Calculated properties

Compound  Case  Theory  Remark  Result
Co_5 cluster adsorbed on Rh(111)  lowest flat-lying form  DFT-PBEsol  -  shortest Co-Co distance within the cluster 2.33 Å; shortest distance to a surface Rh atom 2.38 Å; net Bader charge on the cluster 0.91 e; net Hirshfeld spin moment on the cluster 10.1 μB; adhesion energy against the free cluster frozen in this shape (positive if bound) 12.46 eV
a 3-atom Co cluster on θ-TaN(0001), with a full layer of NH in the places of the next N  lowest heaped or upright form  DFT-PBEsol  an idealized termination  shortest Co-Co distance within the cluster 2.19 Å; shortest distance to a surface N atom 1.90 Å; net Bader charge on the cluster 0.76 e; net Hirshfeld spin moment on the cluster 5.5 μB; adhesion energy against the free cluster frozen in this shape (positive if bound) 4.98 eV
a 5-atom Co cluster on monolayer h-BN  lowest heaped or upright form  r2SCAN+rVV10  -  shortest Co-Co distance within the cluster 2.27 Å; shortest distance to a surface N atom 2.03 Å; net Bader charge on the cluster 0.46 e; net Hirshfeld spin moment on the cluster 9.1 μB; adhesion energy against the free cluster frozen in this shape (positive if bound) 1.26 eV
clean TaC(100) surface with an adsorbed Co_3 cluster  lowest flat-lying form  r2SCAN+rVV10  its magnetic state differs between methods  shortest Co-Co distance within the cluster 2.35 Å; shortest distance to a surface C atom 1.82 Å; net Bader charge on the cluster 0.01 e; net Hirshfeld spin moment on the cluster 5.6 μB; adhesion energy against the free cluster frozen in this shape (positive if bound) 7.54 eV
a 5-atom Co cluster on Cu(111)  lowest heaped or upright form  r2SCAN+rVV10  -  shortest Co-Co distance within the cluster 2.31 Å; shortest distance to a surface Cu atom 2.38 Å; net Bader charge on the cluster 0.50 e; net Hirshfeld spin moment on the cluster 10.6 μB; adhesion energy against the free cluster frozen in this shape (positive if bound) 7.80 eV
Co_5 on O-terminated TiN(111), O filling every site of the next N layer  lowest heaped or upright form  r2SCAN+rVV10  an idealized termination  shortest Co-Co distance within the cluster 2.27 Å; shortest distance to a surface O atom 1.99 Å; net Bader charge on the cluster 2.24 e; net Hirshfeld spin moment on the cluster 9.9 μB; adhesion energy against the free cluster frozen in this shape (positive if bound) 5.03 eV
clean TiC(100) surface with an adsorbed Co_6 cluster  lowest heaped or upright form  r2SCAN+rVV10  -  shortest Co-Co distance within the cluster 2.26 Å; shortest distance to a surface C atom 1.85 Å; net Bader charge on the cluster 0.54 e; net Hirshfeld spin moment on the cluster 11.5 μB; adhesion energy against the free cluster frozen in this shape (positive if bound) 11.15 eV
cluster of 2 Co atoms on Si(111) terminated by a single H on each top Si atom  lowest form found, including any reaction with the surface  r2SCAN+rVV10  it reacts with the surface, and a lower structure may well be missing  shortest Co-Co distance within the cluster 2.59 Å; shortest distance to a surface H atom 1.65 Å; net Bader charge on the cluster -0.28 e; net Hirshfeld spin moment on the cluster 1.7 μB; adhesion energy against the free cluster frozen in this shape (positive if bound) 4.63 eV